With the study of adsorption in HSE06+D4 (starting from r²SCAN's structures), we obtain for the (212) surface of Hf7N8 [P-1] an E_ads of OH (HSE06+D4) of -1.75 eV.
With r²SCAN, we obtain for BGe3Hf5 [P63/mcm, hexagonal] a V/N of 17.2 Å³ per atom.
With RPBE, we obtain for the As2CuEr (102) surface [P4/nmm, tetragonal] a H adsorption energy (RPBE) of -0.13 eV.
Calculations on the Ga5PtTm (102) surface [P4/mmm, tetragonal] with r²SCAN yield a surface energy per unit area of 0.96 J/m^2.